Within PET-OMat-S+D3(BJ) (machine-learned potential), SOF2 (P1) is found to have a V/N of 17.6 A^3/atom.
Within r2SCAN+SOC, In₃Al₂PSb₄ (No. 160) (+2% biaxial strain parallel to (0001)) is found to have an E_strain of 8.102 meV/atom and a direction-averaged in-plane stress σ_ip (positive for tension) of 2.037 GPa.